DFT results

With hybrid DFT (HSE06), we obtain for a nearest-neighbor V<sub>C</sub>–Ti<sub>Si</sub> pair in 4H-carborundum (P6<sub>3</sub>mc) (C_h–Si_k site pair, total magnetization 0 μ_B (q = 0) and 1 μ_B (q = -1)) (remark: the spin is unsure; a lower electronic state was found; from an extrapolated curve; such barriers missed their lab check, and real ones can be far lower) a classical capture barrier from the configuration-coordinate curves (electron capture at charge 0) of 0.33 eV.

Calculations on the reaction O-H* + HfCp(OMe)3 → O-Hf(OMe)3* + CpH (HfCp(OMe)3 = (cyclopentadienyl)trimethoxohafnium) on OH-terminated a-MoO<sub>3</sub> (4.1 OH/nm²) as a model for molybdenum native oxide (1.46 nm² supercell, gas pressure 10 Pa) with transition-state theory on rev-vdW-DF2//r2SCAN+rVV10 (remark: this method missed its lab check on sticking probabilities; includes a rearrangement of the surface; one patch of a glass that a learned potential made; with estimated vibrations) yield a log10 of the rate constant of the reaction from the adsorbed state in s⁻¹ (250 °C) of 5.7.

With r2SCAN+rVV10//rev-vdW-DF2, we obtain for orthorhombic WCl<sub>2</sub> (tungsten dichloride) (Cmce) (remark: not checked against measurements) a harmonic free energy of formation at 200 °C (from solid W and Cl2 gas at 1 bar) of -0.674 eV/atom, a harmonic free energy of formation at 300 °C (from solid W and Cl2 gas at 1 bar) of -0.620 eV/atom and a harmonic free energy of formation at 400 °C (from solid W and Cl2 gas at 1 bar) of -0.567 eV/atom.

With rev-vdW-DF2, we obtain for Al/Ni-terminated NiAl(110) with adsorbed AlCl₂F a zero-point energy change on adsorption of 0.01 eV, a net Bader charge on the adsorbate of -0.35 e, a work function change on adsorption (one adsorbate per 0.94 nm²) of 0.58 eV and a highest harmonic wavenumber of the adsorbate of 549 cm-1.

With scalar-relativistic CCSD(T), we obtain for an isolated neutral S–Pb atom pair (pair energy minus the sum of the isolated-atom energies, lowest state found) (remark: not checked against measurements) an interaction energy (0.4 Å apart) of 3641.5 eV, an interaction energy (0.45 Å apart) of 2596.2 eV, an interaction energy (0.5 Å apart) of 1895.9 eV, an interaction energy (0.6 Å apart) of 1080.4 eV, an interaction energy (0.7 Å apart) of 647.0 eV and an interaction energy (0.8 Å apart) of 392.6 eV.

Calculations on one N2 molecule in ZrO<sub>2</sub> (amorphous) with r2SCAN+rVV10 (remark: not checked against measurements; a learned potential made the glass; for the intact gas, which may also react with the glass) yield a solution energy at the lowest site (from the free gas, negative if bound, median over 5 cells) of 1.07 eV and a solution energy at the lowest site with zero-point energy (from the free gas, negative if bound, median over 5 cells) of 1.15 eV.

With r2SCAN with semicore states, we obtain for an In atom (bonded to 6 O at 2.08 to 2.53 Å) in amorphous InGaZnO4 (cooled at 270 K/ps) (defect-free, quenched sample 2) (remark: such values missed their lab check, which had only other elements; a learned potential made the glass) a quadrupole coupling C_Q of ¹¹⁵In of -243 MHz.

With LDA on r2SCAN geometries, we obtain for shear displacement of 1/3[-1-123] across the (11-22) slip plane in hexagonal Be (beryllium) (P6<sub>3</sub>/mmc) (remark: not checked against measurements) a unstable stacking fault energy (also relaxed sideways) of 1958 mJ/m².

Calculations on tetragonal (P42/nmc) HfO<sub>2</sub>:Ca with Ca at a cation-site fraction of 6.25% and compensating V_O at an O-site fraction of 3.12% (coherent with the (001) plane of the polar phase at +2% biaxial strain, in its own most stable orientation, one SQS supercell (Hf<sub>30</sub>Ca<sub>2</sub>O<sub>62</sub>)) with r2SCAN+rVV10 (remark: this method missed its lab check; the tetragonal cell is distorted, and is tetragonal only on average) yield a mean static permittivity (at fixed strain) of 31.0, a static permittivity normal to the film (at fixed strain, with its fourfold axis in the film's plane) of 37.6, a lowest principal static permittivity (at fixed strain) of 22.5, a middle principal static permittivity (at fixed strain) of 30.1 and a highest principal static permittivity (at fixed strain) of 40.4.

With detailed balance with unit sticking on optB88-vdW//rev-vdW-DF2, we obtain for atomic Br adsorbed on Si-terminated hexagonal MoSi2(10-11) (remark: the same calculation in rev-vdW-DF2 missed its lab check on binding energies; the surface itself rearranges) a log10 of the desorption rate constant in s⁻¹ (200 °C) of -18.5, a log10 of the desorption rate constant in s⁻¹ (300 °C) of -12.7 and a log10 of the desorption rate constant in s⁻¹ (400 °C) of -8.7.

With DFT (r2SCAN), we obtain for a Ga atom (bonded to 4 O; 3.38 Å from the defect) at an O vacancy holding one H (charge -1; as H on metal; the missing O was bonded to 2 Ga and 1 Zn; nearest metals Ga at 1.8 Å, Zn at 1.9 Å, Ga at 2.7 Å, Ga at 3.1 Å and Ga at 3.4 Å) in a-InGaZnO (In:Ga:Zn = 1:1:4) (remark: not checked against measurements; a learned potential made the glass; it may ionize in a larger cell; metals trap two of the electrons, and in HSE06 such forms are almost never as stable as charge +1; without the cell's charged background, about 0.2 eV higher per unit of positive charge; with the core hole its sign may differ) an initial-state Ga 1s binding-energy shift (relative to its element's mean in the defect-free film) of 0.32 eV and an initial-state Ga 1s binding-energy shift (relative to the same atom without the defect) of -0.02 eV.

With ωB97M-V//r2SCAN+rVV10, we obtain for the reaction Hf(acac)3* + F* + Hacac(g) → Hf(acac)4* + HF(g) at a top Hf atom (originally bonded to 6 F) on HfF4(100) (1.52 nm² cell) (remark: not checked against measurements; a state may be metastable; crowded by its periodic images) a reaction energy of the ligand's uptake of 0.68 eV.